First-principles data

amorphous InGaZnO$_{4}$ with a low mass density of 5.24 g cm⁻³, Zn atom (bonded to 4 O; 3.23 Å from the defect) at interstitial H (charge -1; as a hydroxyl; nearest metals Zn at 2.4 Å, Ga at 2.6 Å, In at 2.6 Å, In at 2.7 Å and Ga at 2.9 Å) / LAK on r2SCAN geometries (remark: such values missed their lab check; a learned potential made the glass; metals trap two of the electrons, and in HSE06 such forms are almost never as stable as charge +1) / ⁶⁷Zn quadrupolar coupling constant C_Q -13.1 MHz